Computed values

r²SCAN+D3(BJ) predicts that As on the Te site (next to 1 Hg and 3 Zn) in HgZnSTe (space group P2) (1 in 6) has a cell length a of 7.263 angstrom, a b lattice parameter of 4.187 angstrom, a cell parameter along the c axis of 9.377 angstrom, a mean distance between the dopant and its 4 nearest neighbours of 2.477 angstrom and a ΔV/V (per-atom volumes) of -2.291 %.
HSE06 predicts that La2Ru2GeSi (space group P4mm) has a density of states within about 0.4 eV of the Fermi energy of 0.563 states/eV per atom.
PBEsol gives N on the C site (next to 2 Ge and 2 Si) in ordered Ge1.5Si3.5C (space group Cm) (1 in 6) a ΔE_sub of -0.73 eV.
PBEsol gives LaZnPS (space group R-3m) a polycrystalline shear modulus in the Voigt-Reuss-Hill approximation of 26.82 GPa, an isotropic Young's modulus in the Voigt–Reuss–Hill (VRH) scheme of 70.91 GPa, an elastic stiffness constant C11 of 98.30 GPa, an elastic stiffness constant C12 of 52.84 GPa, an elastic stiffness constant C13 of 50.71 GPa and an elastic stiffness constant C33 of 92.55 GPa.
r²SCAN+D3(BJ)+SOC predicts that Cu on the Ir site in La2IrGe3 (space group P6/mmm) (1 in 4) has a ΔE_sub of 0.69 eV.
MVS gives the (0001) surface of Ag6Al (space group R-3) (11.6 Å film) a WF of 4.48 eV.
r²SCAN predicts that Hg on the In site (site 1 of 5) in ordered BaIn3.5Al0.5 (space group C222) (1 in 21) has a ΔE_sub of 0.07 eV.
r²SCAN predicts that a (11-20) film of SrGeF (about 8 Å thick (on the ordered crystal's own axes), with Sn for the outermost Ge) has a calculated minimum direct band gap of 0.461 eV.
PBEsol gives a neutral Cd-site vacancy (site 3 of 6) in CdS (space group P1) (36-atom cell) an average displacement of first-nearest-neighbor atoms away from the defect site of -0.123 angstrom and a largest displacement of a host atom of 0.174 angstrom.
MACE-MPA-0 (machine-learned potential) gives the (110) surface of MnAl (space group Pm-3m) (18.5 Å film) an E_surf of 1.73 J/m².
PBEsol gives a neutral Cr-on-Zr antisite defect in CrTiZrN3 (space group I4mm) (30-atom cell) a density of states within about 0.4 eV of the Fermi energy of 0.380 states/eV per atom, a spin polarization near EF of -8.68 %, a total spin moment ms of the cell of 13.22 μ_B and a largest atomic spin magnetic moment of 2.171 μ_B.
rev-vdW-DF2 predicts that a neutral Co-site vacancy in a sheet of CoPtSe4 (36-atom cell) has a density of states within about 0.4 eV of the Fermi energy of 0.566 states/eV per atom.